First-principles data

ScRhPtSn (I-4m2, #119); r2SCAN+D3(BJ); formation energy -0.97 eV atom⁻¹
LiCo<sub>2</sub>IO<sub>6</sub> (R3, #146); DFT-HSE06; calculated E<sub>gap</sub> 2.18 eV
ordered W<sub>0.75</sub>Mo<sub>0.25</sub>N (Pmn2<sub>1</sub>, #31), (110) face, film 8.1 angstroms in thickness; HISS; calculated E<sub>gap</sub> 0.00 eV
Ga3P2As (C2/m), neutral P interstitial, 36-atom cell, from the pure elements; DFT-HSE06 (remark: doubtful: it includes the strain energy of another functional's geometry); E<sub>f</sub> 3.33 eV
Sr<sub>2</sub>Ni<sub>3</sub> (Cmce, #64); DFT (LDA); cell volume per atom 18.5 A^3/atom
PtCu<sub>2</sub>Ag<sub>3</sub> (Cm, #8); BEEF-vdW; density of states within about 0.4 eV of the Fermi energy 0.318 states/eV per atom
ordered Cd<sub>0.25</sub>Hg<sub>0.25</sub>Zn<sub>0.5</sub>Te (Amm2, #38), neutral copper interstitial defect, supercell size: 32 atoms, reference: pure elements; DFT-PBEsol; E<sub>f</sub> 1.81 eV
Sc<sub>4</sub>GaGeC<sub>2</sub> (P-6m2, #187), (11-20) face, film 6.5 angstroms in thickness; HISS (remark: doubtful: it includes the strain energy of another functional's geometry); specific surface energy 1.51 J m⁻²
SrNi4SbAs2 (P4/mmm), neutral Ni-on-As antisite, 32-atom cell; DFT-r2SCAN; density of states within about 0.4 eV of the Fermi energy 0.752 states/eV per atom
stannite CuZn<sub>2</sub>InS<sub>4</sub> (I-42m, #121); DFT-r2SCAN; cell volume per atom 20.4 A^3/atom
BaAgBi (P6<sub>3</sub>/mmc, #194), barium-site calcium, site fraction 1/8; HSE12; calculated E<sub>LUMO</sub> − E<sub>HOMO</sub> 0.000 eV
Ba<sub>2</sub>P<sub>7</sub>Br (P2<sub>1</sub>/m, #11), neutral missing phosphorus atom (site 5 of 5), supercell size: 40 atoms, reference: pure elements; DFT-HSE06 (remark: doubtful: it includes the strain energy of another functional's geometry); E<sub>f</sub> 1.72 eV
Na2AgAuTe2 (P-6m2), (11-20) surface, 4.7 Å film; DFT-HSE06 (remark: doubtful: it includes the strain energy of another functional's geometry); specific surface energy 0.32 J m⁻²
Pb4CdS5 (I4/m); DFT-PBEsol; cell volume per atom 24.5 A^3/atom
MgSc<sub>2</sub>Ir (P4/mmm, #123), (110) face, film 17.6 angstroms in thickness; HSE03; vacuum work function 3.52 eV
PdCu<sub>5</sub>Zn<sub>6</sub> (Cmmm, #65), (010) face, film 17.2 angstroms in thickness; SG4; vacuum work function 4.41 eV
ScPt<sub>6</sub>In (P4/mmm, #123); PET-OMAD-S (machine-learned potential); cell volume per atom 15.6 A^3/atom
Sc<sub>5</sub>RhGa<sub>4</sub> (P4/mmm, #123), (110) face, film 7.0 angstroms in thickness; r2SCAN+SOC (remark: doubtful: it includes the strain energy of another functional's geometry); specific surface energy 1.36 J m⁻²
Fe5CoPtNi5 (Cm); EAM (force field); Θ<sub>D</sub> (elastic) 336.5 K
Ba<sub>3</sub>ZnN<sub>2</sub>O (P4/mmm, #123), (110) face, film 8.6 angstroms in thickness; DFT-HSE06; average nearest-neighbor distance ⟨d<sub>NN</sub>⟩ 2.263 Å; distance between the top and bottom atomic planes of the slab 5.872 Å; minimum atomic pair distance r<sub>min</sub> 1.827 Å
TiW<sub>2</sub>Mn (P4/nmm, #129), (100) face, film 6.5 angstroms in thickness; DFT-r2SCAN (remark: doubtful: a missing or small moment may come from starting with too little spin, or none); density of states within about 0.2 eV of the Fermi energy 1.028 states/eV per atom
Cs<sub>3</sub>Rb<sub>2</sub>AuBiSb (R3m, #160); AM05 (remark: doubtful: it includes the strain energy of another functional's geometry); formation energy -0.40 eV atom⁻¹
Hf<sub>2</sub>TiGeO<sub>8</sub> (P2/m, #10), neutral missing oxygen atom (next to 1 Hf and 2 Ti), 24 atoms/cell; MS0; total spin moment m<sub>s</sub> of the cell 2 μ_B; highest spin magnetic moment among all atomic sites 0.607 μ_B
RuPd<sub>2</sub>O<sub>6</sub> (P-31m, #162); optB88-vdW; formation energy -0.72 eV atom⁻¹
Ca<sub>2</sub>Mg<sub>2</sub>CuP<sub>3</sub> (P6<sub>3</sub>/mmc, #194), neutral missing calcium atom, supercell size: 48 atoms, reference: pure elements; DFT-r2SCAN; E<sub>f</sub> 4.67 eV
InAl3N4 (Amm2); DFT-r2SCAN; unit-cell parameter a 3.193 Å; unit cell dimension b 6.421 Å; lattice constant c 9.078 Å
Hg7STe6 (I-4m2), Sb substituting for Hg (site 4 of 4), 1 in 14; SCAN+rVV10 (remark: doubtful: it includes the strain energy of another functional's geometry); energy of substitution 1.59 eV
V<sub>2</sub>Ti<sub>2</sub>O<sub>7</sub> (C2/m, #12), (010) face, film 12.8 angstroms in thickness; DFT-PBEsol; density of states within about 0.2 eV of the Fermi energy 0.553 states/eV per atom; spin polarization near the Fermi level 95.68 %; highest spin magnetic moment among all atomic sites 1.598 μ_B
Hf<sub>6</sub>InN (R-3, #148), (11-20) face, film 12.6 angstroms in thickness; HISS (remark: doubtful: it includes the strain energy of another functional's geometry); specific surface energy 2.19 J m⁻²
MnSbO4 (P2/c); optB86b-vdW+U+SOC; calculated E<sub>gap</sub> 0.00 eV
4H-germanium, substitutional beryllium (site 2 of 2), site fraction 1/32; DFT-r2SCAN; calculated E<sub>LUMO</sub> − E<sub>HOMO</sub> 0.000 eV
Pt3Cu4 (R3m); DFT-HSE06 (remark: doubtful: it includes the strain energy of another functional's geometry); formation energy -0.13 eV atom⁻¹